* cyclo[C(CC)CHCHCHCH]* → CHCHCHCHCCC* on Mo(110): harmonic transition-state theory on RPBE//rev-vdW-DF2 200 °C forward rate constant, log10(k/s⁻¹) 3.6, 300 °C forward rate constant, log10(k/s⁻¹) 5.3, 400 °C forward rate constant, log10(k/s⁻¹) 6.5, log10(k$_{rev}$/s⁻¹) at 300 °C 3.7
* the reaction cyclo[C(CC)CCCCHCH]* → CCHCHC(CC)CC* on Ru(10-11): harmonic transition-state theory on r2SCAN+rVV10//rev-vdW-DF2 (remark: the same calculation in rev-vdW-DF2 missed its lab check on barriers) 200 °C forward rate constant, log10(k/s⁻¹) 5.3, 300 °C forward rate constant, log10(k/s⁻¹) 6.7, 400 °C forward rate constant, log10(k/s⁻¹) 7.7, log10(k$_{rev}$/s⁻¹) at 300 °C -1.8
* CH$_{3}$CHCH$_{3}$(ads) → CH$_{3}$CHCH$_{2}$(ads) + H(ads) on Al-terminated Al$_{3}$Ti(110): harmonic transition-state theory on optB88-vdW//rev-vdW-DF2 (remark: the same calculation in rev-vdW-DF2 missed its lab check on barriers) 200 °C forward rate constant, log10(k/s⁻¹) 0.4, 300 °C forward rate constant, log10(k/s⁻¹) 2.6, 400 °C forward rate constant, log10(k/s⁻¹) 4.2, 300 °C reverse rate constant per site at unit coverages, log10(k/s⁻¹) 7.0
* bond scission in adsorbed C$_{2}$H$_{2}$ to give 2 CH* on Rh(211): harmonic transition-state theory on RPBE//rev-vdW-DF2 (remark: a much lower path may exist) 200 °C forward rate constant, log10(k/s⁻¹) 2.2, 300 °C forward rate constant, log10(k/s⁻¹) 4.1, 400 °C forward rate constant, log10(k/s⁻¹) 5.4, 300 °C reverse rate constant per site at unit coverages, log10(k/s⁻¹) 1.1, log₁₀ of the surface reaction probability per collision from the gas phase at 300 °C 0.0
* H loss from SiH$_{2}$Cl$_{2}$* to form SiHCl$_{2}$* and H* on the Si-terminated (111) facet of C54-type TiSi$_{2}$ already bearing 8.8 Br adatoms per nm², 1.36 nm² of surface per periodic cell: harmonic transition-state theory on optB88-vdW//rev-vdW-DF2 (remark: the same calculation in rev-vdW-DF2 missed its lab check on clean surfaces' barriers; the surface itself rearranges; the layer rearranges into a lower form than its reference; the layer has a lower arrangement that the search missed; counts from the reactant's rearranged layer; the top may be too high, as its layer is in a higher form than the reactant's; the search may have missed a lower arrangement of the layer; may include a further rebuilding of the surface; the layer is metastable) 200 °C forward rate constant, log10(k/s⁻¹) -8.0, 300 °C forward rate constant, log10(k/s⁻¹) -4.5, 400 °C forward rate constant, log10(k/s⁻¹) -2.1
* cyclo[C(CH)CHCHCHCH]* + * → cyclo[C(C)CHCHCHCH]* + H* over Ir(211): harmonic transition-state theory on r2SCAN+rVV10//rev-vdW-DF2 (remark: the same calculation in rev-vdW-DF2 missed its lab check on barriers) 200 °C forward rate constant, log10(k/s⁻¹) 10.8, 300 °C forward rate constant, log10(k/s⁻¹) 11.2, 400 °C forward rate constant, log10(k/s⁻¹) 11.5, 300 °C reverse rate constant per site at unit coverages, log10(k/s⁻¹) 4.5
* splitting of chemisorbed CH$_{3}$CH$_{2}$CH$_{2}$ into adsorbed CH$_{3}$CHCH$_{2}$ and a hydrogen adatom on Si-terminated MoSi$_{2}$(112) with the tetragonal structure: harmonic transition-state theory on rev-vdW-DF2 (remark: this method missed its lab check on barriers; the barrier may be too low, as DFT didn't follow the whole path) 200 °C forward rate constant, log10(k/s⁻¹) -3.4, 300 °C forward rate constant, log10(k/s⁻¹) -0.4, 400 °C forward rate constant, log10(k/s⁻¹) 1.7, 300 °C reverse rate constant per site at unit coverages, log10(k/s⁻¹) 1.5
* the reaction WOCl4* → WCl4* + O* on W(110): harmonic transition-state theory on rev-vdW-DF2 (remark: this method missed its lab check on barriers; it probably has a faster way to split) 200 °C forward rate constant, log10(k/s⁻¹) 11.2, 300 °C forward rate constant, log10(k/s⁻¹) 11.5, 400 °C forward rate constant, log10(k/s⁻¹) 11.7, 300 °C reverse rate constant per site at unit coverages, log10(k/s⁻¹) 2.0, log₁₀ of the surface reaction probability per collision from the gas phase at 300 °C 0.0